Calculations on F at an interstitial site in monoclinic hafnium oxide (charge state -1, C1 symmetry) with RPBE at r2SCAN's lattice yield a defect bond length d_F-Hf (shortest) of 2.157 Å.